ferroelectric orthorhombic HfO2, Y_Hf–F_O pair, charge +1, spin 1/2, on the O site with 3 Hf at a mean 2.10 Å, about C1 symmetry, nucleus: Hf with 7 O at 2.09 to 2.23 Å, 2.12 Å from the atom with the most spin | HSE06 (remark: the electron may be partly the host's own; the isotropic part lacks core polarization) | hafnium-177 hyperfine interaction tensor eigenvalue closest to zero: -18.0 MHz | intermediate-magnitude principal value of the ¹⁷⁷Hf hyperfine tensor: -18.3 MHz | largest-magnitude principal value of the ¹⁷⁷Hf hyperfine tensor: -20.2 MHz